First-principles data

CoCl₂ (10-14) surface, reaction Co(NMe2)* + Cl* + HNMe2(g) → Co(NMe2)2* + HCl(g) at a top Co atom (originally bonded to 5 Cl), 1.49 nm² supercell by r2SCAN+rVV10 (remark: not checked against measurements) -> reaction energy ΔE for taking up the ligand 0.84 eV
MnCl₂ (10-14) surface, reaction Mn(acnac)* + Cl* + Hacnac(g) → Mn(acnac)2* + HCl(g) (acnac = 4-iminopent-2-en-2-olate) at a top Mn atom (originally bonded to 5 Cl), 1.58 nm² supercell by rev-vdW-DF2//r2SCAN+rVV10 (remark: not checked against measurements) -> reaction energy ΔE for taking up the ligand 0.41 eV
3/4-ML Cl-covered GaN(0001) (ML = one Cl per top Ga), reaction Ga(OCH3)* + Cl* + CH3OH(g) → Ga(OCH3)2* + HCl(g) at a top Ga atom (originally bonded to 3 N and 2 Cl), 1.05 nm² supercell by ωB97M-V//r2SCAN+rVV10 (remark: not checked against measurements; a state may be metastable; the polar slab has an unscreened field) -> reaction energy ΔE for taking up the ligand 0.22 eV
β-ZrF₄ (100) surface, reaction Zr* + F* + CH3COOH(g) → Zr(CH3COO)* + HF(g) at a top Zr atom (originally bonded to 6 F), 1.54 nm² supercell by RPBE//r2SCAN+rVV10 (remark: not checked against measurements) -> reaction energy ΔE for taking up the ligand 0.21 eV
ZnF2(110) with one added ZnF2 unit, reaction Zn* + F* + HBr(g) → ZnBr* + HF(g) at the added Zn atom (originally bonded to 5 F), 1.65 nm² cell by r2SCAN+rVV10 (remark: not checked against measurements) -> reaction energy ΔE for taking up the ligand -0.56 eV
uncovered amorphous Al₂O₃ surface, reaction AlCl3(CO)* + CO(g) → AlCl3(CO)2* at a top Al atom (originally bonded to 3 O), 1.11 nm² supercell by rev-vdW-DF2//r2SCAN+rVV10 (remark: not checked against measurements; a state may be metastable; one patch of a glass that a learned potential made) -> reaction energy ΔE for taking up the ligand 0.18 eV
CuCl (110) surface, reaction Cu* + PEt3(g) → Cu(PEt3)* at a top Cu atom (originally bonded to 3 Cl), 1.60 nm² supercell by ωB97M-V//r2SCAN+rVV10 (remark: not checked against measurements; the whole slab distorted, so it may not be the real surface) -> reaction energy ΔE for taking up the ligand -1.62 eV
α-AlF₃(01-12) at its sixfold-coordinated site, reaction Al(NMe2)* + F* + HNMe2(g) → Al(NMe2)2* + HF(g) at a top Al atom (originally bonded to 6 F), 1.92 nm² supercell by rev-vdW-DF2//r2SCAN+rVV10 (remark: not checked against measurements; a state may be metastable) -> reaction energy ΔE for taking up the ligand 1.33 eV
adatom on W(110), reaction W(CO)4* + CO(g) → W(CO)5* at the added W atom (originally bonded to 4 W), 1.77 nm² supercell by RPBE//r2SCAN+rVV10 (remark: not checked against measurements; a state may be metastable) -> reaction energy ΔE for taking up the ligand -0.70 eV
m-ZrO₂(-111) fluorinated to 18.0 F per nm², reaction Zr(NMe2)* + F* + Ga(NMe2)3(g) → Zr(NMe2)2* + GaF(NMe2)2(g) at a top Zr atom (originally bonded to 6 F; already out on the surface, 6.4 Å from its lattice site), restructured surface, 1.33 nm² supercell by rev-vdW-DF2//r2SCAN+rVV10 (remark: not checked against measurements; includes a rearrangement of the surface; the surface has many rebuilt forms, and lower ones may exist; the surface is metastable, as it has a lower form) -> reaction energy ΔE for taking up the ligand 0.22 eV
SnF₄ (001) surface, reaction Sn(OCH3)* + F* + Si(CH3)3(OCH3)(g) → Sn(OCH3)2* + SiF(CH3)3(g) at a top Sn atom (originally bonded to 6 F), 1.65 nm² supercell by rev-vdW-DF2//r2SCAN+rVV10 (remark: not checked against measurements) -> reaction energy ΔE for taking up the ligand -0.46 eV
HfF₄ (-111) surface, reaction Hf(C2H5)* + F* + C2H6(g) → Hf(C2H5)2* + HF(g) at a top Hf atom (originally bonded to 6 F), 1.78 nm² supercell by RPBE//r2SCAN+rVV10 (remark: not checked against measurements) -> reaction energy ΔE for taking up the ligand 2.63 eV